Simulation summary

gas-phase protolysis Ti(NH2)CpCl2 + NH3 → Ti(NH2)2CpCl + HCl by transition-state theory with Eckart tunneling on PW6B95-D3(BJ)//ωB97X-D3(BJ) (remark: the same calculation in ωB97M-V missed its lab check on rates) → log10(k<sub>∞</sub>/cm³ molecule⁻¹ s⁻¹) at 100 °C -23.3, log10(k<sub>∞</sub>/cm³ molecule⁻¹ s⁻¹) at 200 °C -21.2, log10(k<sub>∞</sub>/cm³ molecule⁻¹ s⁻¹) at 300 °C -19.8, log10(k<sub>∞</sub>/cm³ molecule⁻¹ s⁻¹) at 400 °C -18.9
isolated slab with 6 metal-atom layers built from bulk P21/c ZrO<sub>2</sub> in the (-111) orientation, bare, doped with 1 Sn for Zr per 44 Å² cell, dopants in the middle layers by r2SCAN on r2SCAN+rVV10 geometries (remark: not checked against measurements) → solution energy (taking up rutile SnO2 and giving off monoclinic ZrO2) 0.557 eV per Sn, absolute value of the change in the vacuum potential jump on dopant incorporation 0.01 eV
Rh(acac)(CO)<sub>2</sub>* → Rh(CO)<sub>2</sub>* + acac* step on Rh(211) with 7.3 CO per 100 Å² preadsorbed, 1.78 nm² cell, acac: acetylacetonate by harmonic transition-state theory on rev-vdW-DF2 (remark: this method missed its lab check on clean surfaces' barriers; may be too fast, as any rise to the separated fragments isn't counted) → log10(k<sub>f</sub>/s⁻¹) at 200 °C 5.8, log10(k<sub>f</sub>/s⁻¹) at 300 °C 7.1, log10(k<sub>f</sub>/s⁻¹) at 400 °C 8.0, log10 of the reactive uptake coefficient at 300 °C, excluding site blocking by the layer 0.0
amorphous SiO_x (x = 1.75) in a supercell of composition Si<sub>40</sub>O<sub>70</sub>, one N2 molecule, at one cell's bottleneck, in a ring of 7 Si and 7 O atoms, centred 1.96 Å from the nearest atom of the undisturbed glass, closest contact N to O 2.54 Å by r2SCAN+rVV10 (remark: not checked against measurements; the glass is a bond-switching model) → energy barrier for permeation from the gas phase to the highest saddle point on the most favourable path through the glass 0.98 eV, diffusion barrier (highest point on the lowest-barrier path through the glass, relative to the lowest-energy site) 1.29 eV, zero-point energy (ZPE) correction to the energy barrier for permeation 0.05 eV
heavily doped Ge (Fd-3m) with Zn substituting for 0.781% of the host atoms (3.4×10²⁰ cm⁻³), periodic array of neutral dopants, at the undoped r2SCAN lattice, no spin-orbit coupling, conduction band edge taken at L by LAK on r2SCAN geometries (remark: not checked against measurements) → unfolded spectral weight at the Fermi wave vector k<sub>F</sub> 62 %, Zn contribution to the band at the Fermi level 5.7 %, contribution of the replaced host atom to the band at the Fermi surface before doping 0.8 %
vacancy-compensated Nd-doped Pca2₁ HfO<sub>2</sub>, Nd on 6.25% of cation sites and vacancies on 1.56% of O sites, clamped to the polar phase's (111) plane at 0% biaxial strain, in its own lowest orientation, one quasi-random Hf30Nd2O63 cell by r2SCAN+rVV10 → mean Bader charge on Nd atoms 2.20 e, mean Bader charge on Hf atoms 2.73 e, mean Bader charge on O atoms -1.37 e
Al-Re compound Al<sub>6</sub>Re [Cmcm, No. 63], point defect Re<sub>i</sub> by RPBE + transition-state theory with r2SCAN vibrations (remark: the same calculation in r2SCAN missed its lab check on diffusion in compounds; a lower path may exist) → base-10 logarithm of the c-axis defect diffusivity in cm²/s at 300 °C -17.1
zirconium disilicide [Cmcm, No. 63], point defect Sc<sub>Si</sub>, the lowest of the inequivalent sites, rich limits set by the pure elements or spontaneous vacancies, ignoring other compounds by optB86b-vdW on r2SCAN geometries (remark: not checked against measurements) → Sc impurity formation energy in the Zr-rich limit, referenced to bulk Sc -0.29 eV, Sc impurity formation energy in the Si-rich limit, referenced to bulk Sc 0.71 eV
Al(CH<sub>3</sub>)ClF on aluminum-terminated D0₂₃-structured ZrAl<sub>3</sub>(110) by optB88-vdW//rev-vdW-DF2 (remark: the same calculation in rev-vdW-DF2 missed its lab check) → adsorbate binding energy (negative = attractive) -1.99 eV, ΔE<sub>form</sub>, energy zero set by solid Al and CH<sub>4</sub>, HCl, HF and H<sub>2</sub> gases -4.06 eV
densified amorphous SiO2, reaction Si-O + H2 → Si-H + H-O of one molecule with one Si-O bond, lowest found in a search over such bonds by r2SCAN+rVV10 (remark: barely checked against measurements; the glass is a bond-switching model; probably about 0.2 eV too low, to judge by coupled cluster on molecules) → barrier height ΔE‡ relative to the infinitely separated molecule and glass 1.73 eV
interstitial O near the interface of HfO2/SiO2 on Si(001) (model 2), 3.2 Å into the amorphous HfO2 from interface 3, the second interface of SiO2 with HfO2, bonded to 1 Hf + 1 Si at charge -2 by HISS (remark: one site in one model; shallow levels aren't counted; includes a wider rearrangement of the stack; the defect moves or rebonds away from this site) → q for all E<sub>F</sub> within the Si band gap -2 e
gas-phase dissociative electron attachment e⁻ + ScCl2(NHtBu) → ScCl(NHtBu)⁻ (rearranged) + Cl by ωB97M-V//ωB97X-D3(BJ) (remark: not checked against measurements) → thermodynamic threshold energy at 0 K 4.32 eV
hydroxylated m-ZrO<sub>2</sub>(-111) slab with 4.5 bridge-bonded OH per nm² of surface, C atom (in C11H19O2; bonded to 4 C; one of 2 alike) of reacted 2,2,6,6-tetramethyl-3,5-heptanedione (enol) (split into C11H19O2 (on Zr) and H (on O)), coverage 0.56 per nm² by r2SCAN ΔSCF on r2SCAN+rVV10 geometries (remark: not checked against measurements; other products may be lower) → core-level C 1s binding-energy shift (relative to C bonded to 4 C in gaseous Hthd, a mean over 2 such atoms) -0.70 eV, initial-state part of the C 1s shift (relative to C bonded to 4 C in gaseous Hthd, a mean over 2 such atoms) 0.23 eV, final-state (screening) part of the C 1s shift (relative to C bonded to 4 C in gaseous Hthd, a mean over 2 such atoms) -0.93 eV
unsupported (101) nanosheet comprising 8 cationic layers of orthorhombic Pca21-Hf<sub>0.5</sub>Zr<sub>0.5</sub>O<sub>2</sub>, polar axis c, Hf and Zr in alternate planes, with 1 × (O added as a peroxide) on each face per 37 Å² cell by r2SCAN+rVV10 (remark: not checked against measurements; it may have no barrier to the lower form; only metastable) → average bond length of 3-fold coordinated O at the positive polar surface 2.13 Å, average Bader charge of O_3c on the P+ surface -1.31 e, mean bond length of peroxide O bound to 2 cations (at the polarization's positive face) 2.23 Å, mean Bader charge of peroxide O bound to 2 cations (at the polarization's positive face) -0.69 e
thermal ALD of CuAl2 on Al/Cu-terminated θ-CuAl2(101) from Cu(P(CH3)3)Cp, then Al(CH3)2Cl, then H2, doses: 10 Pa for 2 s then 100 Pa for 10 s then 100 Pa for 10 s, with 5 s purges by a mean-field microkinetic model on RPBE//rev-vdW-DF2 (worse than guessing on published processes) (remark: this model missed its lab check; the window may not be saturated; the precursor already loosens a ligand as it lands; the model has no sink for the precursor's carbon, so any that stays limits growth; no sign that the precursor is stable; saturation is unsure, as dense layers rebuild the surface; a dose's limit may be the assumed depth at some temperatures) → maximum ALD window temperature in a 50–400 °C scan 400 °C
Al<sub>2</sub>O<sub>3</sub> on GaAs(001) with As termination, As atom (bonded to 1 As at 2.48 Å, 2 Ga at 2.49 to 2.57 Å and 1 Al at 2.72 Å; 2.5 Å from the defect's centre; 0.9 Å into the GaAs from the interface) at an As dangling bond (backed by two Ga and one Al) (charge +1; 1.0 Å into the GaAs from the interface) in a stack by r2SCAN ΔSCF on HSE06 geometries (remark: atoms' shifts narrowly missed their lab check; one small model of the interface) → defect-induced shift in the As 3d binding energy of the same atom 1.27 eV
the aqueous cleavage of the Si-O bond of Si(OH)3-OH by F⁻, 4 further explicit waters, etchant at 1 mol/L, associative path by ωB97M-V/SMD//B3LYP-D4 (remark: this method missed its lab check) → ΔG‡ at 25 °C (maximum rise in G from the reactants or any prior minimum) 70.9 kJ mol⁻¹, log10 of the Eyring rate constant per bond (s⁻¹) at 25 °C and 1 M etchant 0.4, log k<sub>2</sub> (Eyring, per bond, k<sub>2</sub> in M⁻¹ s⁻¹, 25 °C, infinite dilution) 0.4
clean (110) surface of NiAl, recoil ejection of Ni from the surface, kick along the outward normal to the Ni atom, which has 4 Ni-Ni and 6 Ni-Al bonds to the surface and lies 0.17 Å below the highest atom, 0.92 nm² cell at 0 K, one trajectory after a recoil of 6.227 eV by r2SCAN molecular dynamics → rise in potential energy 129.4 fs into the simulation 5.57 eV, rise in potential energy 180.05 fs into the simulation 5.76 eV
transition state of the gas-phase ligand exchange Cu(dmap)2 + SiH2I2 → Cu(dmap)I + SiH2IOCH(CH2N(CH3)2)(CH3), doublet path; dmap: 1-dimethylamino-2-propoxide by ωB97X-D3(BJ) → forming Si–O bond length 1.77 Å, Si–O Mayer bond order (forming bond) 0.75
4H-SiC [P63mc], Mg on Si's site next to S on C's site, 4H polytype, charge +1, spin 1/2, on the quasi-cubic site of C and the quasi-cubic site of Si, about C1 symmetry, nucleus: C with 3 Si at 1.81 to 1.84 Å and 1 Mg at 2.03 Å, 3.54 Å from the atom with the most spin by HSE06 hybrid DFT → A(¹³C) principal value (smallest in magnitude) -1.50 MHz, ¹³C hyperfine tensor eigenvalue with the second-largest absolute value -1.58 MHz, A(¹³C) principal value (largest in magnitude) 38.3 MHz, core-polarization correction to the ¹³C Fermi-contact hyperfine coupling -15.2 MHz
Si(111) with adsorbed H covering the rest of the surface, band of the symmetric Ge-H stretch of GeH3 bonded to Si (2 modes per cell) at the reacting site after the step Ge2H6(g) → GeH3* + GeH3* (at two neighbouring top atoms (bare Si and bare Si)), 1.2 nm² cell by r2SCAN+rVV10 (remark: the product may have lower forms) → intensity-weighted mean harmonic frequency 2124 cm⁻¹, Morse-corrected vibrational frequency 2047 cm⁻¹, harmonic wavenumber with deuterium substituted for hydrogen 1505 cm⁻¹
F-decorated O vacancy near the interface of amorphous HfO<sub>2</sub> on amorphous SiO<sub>2</sub>, 2.0 Å into the amorphous HfO2 from interface 1 by HSE06 hybrid DFT (remark: one site in one model; not checked against measurements) → energy released on binding a free F atom, with the Fermi level at the conduction-band minimum of amorphous HfO<sub>2</sub> 3.57 eV
monoclinic hafnium dioxide, nearest-neighbor S<sub>O</sub>–Zr<sub>Hf</sub> pair, charge +1, spin 1/2, on the O site with 3 Hf at a mean 2.08 Å, about C1 symmetry, nucleus: O with 3 Hf at 2.06 to 2.23 Å and 1 S at 2.35 Å, 2.35 Å from the atom with the most spin by HSE06 hybrid DFT (remark: this charge is never the stable one) → ¹⁷O principal hyperfine coupling constant (smallest in magnitude) -7.06 MHz, intermediate-magnitude principal value of the ¹⁷O hyperfine tensor -7.82 MHz, ¹⁷O A-tensor eigenvalue of largest magnitude -145 MHz, core contribution to the ¹⁷O Fermi contact term 39.3 MHz
Si0.5Ge0.5(100)-(2×1), with one F on each dimer atom, etch step (*Ge)(*Si)SiF2 + F2(g) → (*Si)SiF3 + *GeF (F2 breaking the Si-Ge back bond; once the site has reacted with 1 F2), at a site where one Si atom starts bonded to F at 1.59, F at 1.59, Si at 2.34, Ge at 2.38 Å, 1.22 nm² cell by RPBE//r2SCAN+rVV10 (remark: not checked against measurements; one random arrangement of the alloy) → binding energy of the reactant on the surface before reaction (negative if bound) 0.20 eV